DFT results

According to PBEsol, Y2Rh2In (Immm, #71) has a bulk modulus of 112 GPa.
At the PBEsol level, kesterite Li2CuPS4 shows a bulk modulus of 48 GPa.
According to GFN1-xTB (tight binding), B5PAs3Sb (R3m, #160) has a bulk modulus of 151 GPa.
At the MACE-MPA-0+D3(BJ) (machine-learned potential) level, ordered Cd0.25Zn0.75O (R-3m, #166) shows a bulk modulus of 173 GPa.
According to PBEsol, BaTiTa2O8 (C2/m, #12) has a bulk modulus of 44 GPa.
According to PBEsol, Nb3PtN (Pmmm, #47) has a bulk modulus of 222 GPa.
At the PET-OMAD-S (machine-learned potential) level, Be2SnGeP4 (I-4, #82) shows a bulk modulus of 80 GPa.
At the HSE06+D3(BJ) level, AlInSi2S6 (Cm, #8) shows a bulk modulus of 39 GPa.
At the rVV10 level, HgI2Br (P1, #1) shows a bulk modulus of 14 GPa.
At the LDA level, InSiCN (P3m1, #156) shows a bulk modulus of 184 GPa.
At the PBEsol level, Nb3Ru4Ag (I4/mmm, #139) shows a bulk modulus of 246 GPa.
According to PET-OMat-S (machine-learned potential), V6AlSn (Amm2, #38) has a bulk modulus of 151 GPa.
At the PBEsol level, TaAgPtPd (I-4m2, #119) shows a bulk modulus of 230 GPa.
According to LDA, In2AlPSb2 (Cm, #8) has a bulk modulus of 57 GPa.
At the LDA level, CdRhPdZn (F-43m, #216) shows a bulk modulus of 184 GPa.
At the SevenNet-0 (machine-learned potential) level, SrLaAg2Ga2 (P-3m1, #164) shows a bulk modulus of 43 GPa.